{"formula": "amorphous InGaZnO4 with a surface OH density of 6.9 nm⁻²", "case": "reaction O-H* + O-TaCl4* → (O)2TaCl3* + HCl (later ligand exchange; following O-H* + TaCl5 → O-TaCl4* + HCl; the grafted Ta is bonded to one O and one OH of the surface), computational cell spanning 1.16 nm^2", "xc": "transition-state theory on rev-vdW-DF2//r2SCAN+rVV10", "remark": "r2SCAN+rVV10 missed its lab check on barriers; a lower path may exist; one patch of a glass that a learned potential made; the products lie above the transition state", "log₁₀[k(100 °C)/s⁻¹] for the barrier-crossing step": 4.7, "log₁₀[k(200 °C)/s⁻¹] for the barrier-crossing step": 6.5, "log₁₀[k(300 °C)/s⁻¹] for the barrier-crossing step": 7.7, "log₁₀[k(400 °C)/s⁻¹] for the barrier-crossing step": 8.6}